[TM] Ta₈BiS₁₅ (R3m, no. 160): near-Fermi-level density of states (DOS, window half-width ≈ 0.4 eV) = 0.480 states/eV per atom
[PBEsol+D3(BJ)] B₄P₂AsSb (Pmm2, no. 25), Ge-for-B substitution (next to 2 P and 2 Sb), 1 in every 16 substituted (remark: doubtful: it includes the strain energy of another functional's geometry): ΔE_sub = 2.23 eV